Computed values

[PBE] ThTe in Pm-3m: formation energy per atom = -1.1 eV atom⁻¹
[r2SCAN] tetragonal SnNbZr in I4/mmm, #139: formation energy per atom = -0.5 eV atom⁻¹
[r2SCAN] orthorhombic RbOH in Cmc21, #36: formation energy per atom = -1.4 eV atom⁻¹; vs experiment: RbOH (P21/m): formation enthalpy = -98.9 kcal/mol (298 K)
[r2SCAN] monoclinic Ag3KS2 in C2/m, #12: formation energy per atom = -0.5 eV atom⁻¹
[r2SCAN] monoclinic CrAsP in C2/m, #12: formation energy per atom = -0.2 eV atom⁻¹
[r²SCAN+rVV10] tetragonal Ni2CsP2 in I4/mmm, #139: formation energy per atom = -0.6 eV atom⁻¹
[r2SCAN] monoclinic Zr2Hf in Cm, #8: formation energy per atom = 0.0 eV atom⁻¹
[r2SCAN] triclinic LiSi11BO24 in P1, #1: formation energy per atom = -2.9 eV atom⁻¹
[r2SCAN] Ti4As5 in P-6m2: formation energy per atom = -0.9 eV atom⁻¹
[rev-vdW-DF2] Sr4Ti3GeO12 in Im-3m: formation energy per atom = -3.1 eV atom⁻¹
[r2SCAN] tetragonal Co4W2Cs3As6 in I4/mmm, #139: formation energy per atom = -0.3 eV atom⁻¹
[r2SCAN] cubic AuNi4Gd in F-43m, #216: formation energy per atom = -0.3 eV atom⁻¹